Rh9IrZn2 (space group P4/mmm) was studied in r2SCAN, where its absorption of a small sphere in water (400 to 700 nm) equals 8.9 μm²/μm³ and its absorption of a small sphere in water (700 to 1350 nm) equals 1.8 μm²/μm³. Hf6CN (space group P-31c) was studied in r2SCAN, where its absorption of a small sphere in water (400 to 700 nm) equals 16 μm²/μm³ and its absorption of a small sphere in water (700 to 1350 nm) equals 5.8 μm²/μm³. Ti2V2Ir (space group I4/mmm) was studied in r2SCAN, where its absorption of a small sphere in water (400 to 700 nm) equals 11 μm²/μm³ and its absorption of a small sphere in water (700 to 1350 nm) equals 3.7 μm²/μm³. Within r2SCAN, La2Ir2Pt2P3 (space group I-4m2) is found to have an absorption of a small sphere in water (400 to 700 nm) of 11 μm²/μm³ and an absorption of a small sphere in water (700 to 1350 nm) of 3.9 μm²/μm³.